With rev-vdW-DF2, we obtain for CuMgAs(001) [P4/nmm] (12.5 Å thick layer) a work function of 3.45 eV. With PBE+D3(BJ), we obtain for Sn6CuAu5(10-10) [P-3m1] (3.7 Å thick layer) a work function of 4.38 eV. Calculations on SnNaSb(10-10) [P63mc] (14.9 Å thick layer) with DFT (PBEsol) yield a work function of 4.22 eV. With DFT (PBEsol), we obtain for Ni5Ba2Ge4(100) [C2/m] (10.8 Å thick layer) a work function of 3.04 eV. With DFT (PBEsol), we obtain for a (001) film of ThSb (about 13 Å thick, with As for the outermost Sb) a work function of 3.23 eV. Calculations on NiPtCoFe3(010) [Amm2] (5.6 Å thick layer) with r2SCAN meta-GGA yield a work function of 4.64 eV. With r2SCAN meta-GGA, we obtain for the (110) surface of TiCu2Al [P4mm] (6.2 Å film) a work function of 4.42 eV. With optB86b-vdW, we obtain for W3GeSi5(010) [Fmm2] (6.8 Å thick layer) a work function of 4.51 eV. With DFT (PBEsol), we obtain for Ga2Ca(10-10) [P63/mmc] (3.8 Å thick layer) a work function of 3.41 eV. With DFT (PBE), we obtain for a neutral Ti vacancy in a sheet of TiZrPTe2 (35-atom cell) (remark: doubtful) a work function of 5.14 eV. With r2SCAN meta-GGA, we obtain for Cu5Ni2(100) [C2/m] (8.2 Å thick layer) a work function of 4.57 eV. With DFT (PBEsol), we obtain for B11 CuTi(100) (9.4 Å thick layer) a work function of 3.13 eV. Calculations on the (111) surface of L12 Fe3Pd [Pm-3m] (8.5 Å film) with vdW-DF yield a work function of 4.59 eV. Calculations on the (100) surface of PtNiGeSi [Pmn21] (10.7 Å film) with r2SCAN meta-GGA yield a work function of 4.84 eV. Calculations on orthorhombic CoMnSi(100) [Pnma] (8.6 Å thick layer) with DFT (PBE) yield a work function of 4.06 eV. With DFT (PBEsol), we obtain for In2SbBi(010) [P21/m] (7.2 Å thick layer) (remark: doubtful: the cells may differ in a second way, such as a distortion that only some of them made, so their differences needn't come from the stated change) a work function of 4.06 eV. Calculations on ordered NiSb0.5As0.5(11-20) [P-6m2] (9.4 Å thick layer) with DFT (PBEsol) yield a work function of 4.76 eV. With DFT-LDA, we obtain for the (010) surface of HfTiSi2 [Pmc21] (10.3 Å film) a work function of 3.88 eV. With PBE+D3(BJ), we obtain for substitutional N (N_{C}) in a sheet of C (carbon) (substitution level 1/32) (remark: doubtful) a work function of 3.64 eV. With r2SCAN meta-GGA, we obtain for Au4Ti(110) [I4/m] (13.6 Å thick layer) a work function of 5.01 eV. With MS2, we obtain for a 2D sheet of HfSeTe [P3m1] (N = 2 layers) (remark: doubtful) a work function of 4.88 eV. Calculations on SnAuAg(100) [I4mm] (3.7 Å thick layer) with revPBE yield a work function of 3.91 eV. Calculations on Cu2Ni(001) [I4/mmm] (21.1 Å thick layer) with DFT (PBEsol) yield a work function of 4.77 eV. With DFT (PBEsol), we obtain for a neutral Ge-on-Te antisite (next to 3 Bi and 3 Sb) in a sheet of GeBiSbTe4 (28-atom cell) (remark: doubtful) a work function of 4.81 eV.